2H-molybdenum diselenide, Cd replacing Mo by r2SCAN+rVV10 with HSE06 band edges → ZPL position for hole capture by a center of charge -2 1.05 eV, Franck–Condon shift for hole capture at charge -2 0.04 eV, emission bandwidth at 300 K for hole capture by a center of charge -2 0.11 eV
rock-salt lead(II) selenide, Mo at an interstitial site by r2SCAN+rVV10 with HSE06 band edges (remark: a lower state may be missing; a charge may not be stable; this method missed its lab check on levels) → no-phonon line energy for electron trapping by the defect in charge state +4 0.37 eV, lattice reorganization energy λ (e⁻ capture, initial q = +4) 0.23 eV, mean phonon energy ħω for electron capture at q = +4 15 meV, lower bound to the Huang-Rhys S factor for electron capture at a centre in charge state +4 16.0, classical electron capture barrier for charge state +4 0.02 eV
ordered Hf0.5Zr0.5O2 (#2), Ag replacing Zr, ordered alloy by r2SCAN with HSE06 band edges → ZPL position for hole capture by a center of charge -3 3.02 eV, Franck–Condon shift for hole capture at charge -3 0.94 eV, average phonon energy for hole capture in charge state -3 55 meV, classical activation energy for non-radiative capture of a hole by the defect with charge -3 1.14 eV, emission bandwidth at 300 K for hole capture by a center of charge -3 0.60 eV
ordered In0.5Al0.5P (#115), As replacing In by HSE06 → no-phonon line energy for electron trapping by the defect in charge state +1 1.18 eV, lattice reorganization energy λ (e⁻ capture, initial q = +1) 0.22 eV, mean phonon energy ħω for electron capture at q = +1 38 meV, lower bound to the Huang-Rhys S factor for electron capture at a centre in charge state +1 5.6, classical electron capture barrier for charge state +1 1.08 eV, free-to-bound emission peak (radiative electron capture, initial q = +1) 0.96 eV
monoclinic zirconium oxide (#14), B at an interstitial site by r2SCAN with HSE06 band edges (remark: a lower state may be missing) → ZPL position for hole capture by a center of charge -3 4.56 eV, Franck–Condon shift for hole capture at charge -3 0.92 eV, average phonon energy for hole capture in charge state -3 52 meV, Huang–Rhys factor (lower bound) for hole capture in the -3 charge state 17.6, classical activation energy for non-radiative capture of a hole by the defect with charge -3 3.59 eV, emission bandwidth at 300 K for hole capture by a center of charge -3 0.59 eV
YAl3N4 (Cm), Ag on Y's site, an ordered alloy by DD-RSH-CAM → no-phonon line energy for electron trapping by the defect in charge state 0 2.36 eV, lattice reorganization energy λ (e⁻ capture, initial q = 0) 0.57 eV, mean phonon energy ħω for electron capture at q = 0 67 meV, lower bound to the Huang-Rhys S factor for electron capture at a centre in charge state 0 8.5, classical electron capture barrier for charge state 0 1.41 eV, free-to-bound emission peak (radiative electron capture, initial q = 0) 1.79 eV
GaAl3P4 (P-43m), C on Al's site, an ordered alloy by HSE06 (remark: a charge may not be stable; this method missed its lab check on levels) → ZPL position for hole capture by a center of charge 0 1.76 eV, Franck–Condon shift for hole capture at charge 0 0.95 eV, average phonon energy for hole capture in charge state 0 24 meV, Huang–Rhys factor (lower bound) for hole capture in the 0 charge state 40.2, classical activation energy for non-radiative capture of a hole by the defect with charge 0 0.17 eV, PL peak position for radiative hole capture by the 0 charge state 0.80 eV
stibnite antimony(III) sulfide, Si at an interstitial site by r2SCAN+rVV10 with HSE06 band edges (remark: a lower state may be missing) → ZPL position for hole capture by a center of charge +3 1.02 eV, Franck–Condon shift for hole capture at charge +3 0.33 eV, average phonon energy for hole capture in charge state +3 21 meV, Huang–Rhys factor (lower bound) for hole capture in the +3 charge state 15.8, classical activation energy for non-radiative capture of a hole by the defect with charge +3 0.37 eV, emission bandwidth at 300 K for hole capture by a center of charge +3 0.31 eV